Formula & System & Method & Remark & Length of the new H-N bond in the product [Å] & Length of the new Mo-O bond in the product [Å] \\
\hline
amorphous HfO2 with 6.7 OH per 100 Å² of surface & reaction O-H* + Mo(NtBu)2(NMe2)2 → O-Mo(NtBu)(NHtBu)(NMe2)2* (Mo(NtBu)2(NMe2)2 = bis(tert-butylimido)bis(dimethylamido)molybdenum), supercell area of 2.39 nm² & r2SCAN+rVV10 & one patch of a glass that a learned potential made & 1.02 & 2.12 \\